crystal & symmetry & system & method & result \\
\hline
Ca2LaInS4 & Imma & Imma order with 46% unlike pairs & r²SCAN & computed bandgap energy 0.2 eV \\
Bi3RuFe2O9 & C2/m, monoclinic & - & BLYP & electronic density of states near the Fermi level (within about 0.4 eV) 0.643 states/eV per atom; electron spin polarization in an energy window around EF -31.64 %; maximum spin magnetic moment on a single atom 3.316 μB \\